Simulation summary

When Ag(O2)F2 (C2/m) is calculated with r²SCAN+rVV10, the V/N is 14.7 Å³/atom.